DFT results

Compound	Space group	System	Theory	Remark	Electron affinity [eV]
BiSbSeTe2	R3m	sheet, 1 layer	r2SCAN+D4	doubtful	4.23